Calculated properties

formula	symmetry	theory	calculated widest gap in the density of states around E<sub>F</sub> [eV]	calculated E<sub>gap</sub> (HOMO-LUMO) [eV]
Li<sub>2</sub>ZnCdP<sub>2</sub>	P-4m2	r2SCAN meta-GGA	1.395	1.395